At the r²SCAN (VASP, relaxed, cutoff ev: 450, datasets: semicore) level, the P impurity occupying Si site 12 in the amorphous Ti0.33Si0.67 contact film on Si (sample 1, neighbouring atoms: 4 Ti and 4 Si) shows an impurity segregation energy from the bulk of -0.69 eV, a change in n-type Schottky barrier height of 0.032 eV and an extra volume due to the impurity atom of -0.769 Å3.